First-principles data

Ge3Si11 [Imm2] by SevenNet-0 (machine-learned potential) -> cell volume per atom 21 Å3/atom